Computed values

| formula | space group | system | functional | remark | binding energy of interstitial Ar to the vacancy (positive if they attract, without zero-point energy) [eV] | binding energy of interstitial Ar to the vacancy (positive if they attract, with zero-point energy from r2SCAN) [eV] |
|---|---|---|---|---|---|---|
| WC | P-6m2, hexagonal | Ar trapped at a vacancy of C, Ar next to 6 W and 8 C | RPBE on rescaled r²SCAN geometries | not checked against measurements; the small cell strains the interstitial, raising its energy | 7.26 | 7.26 |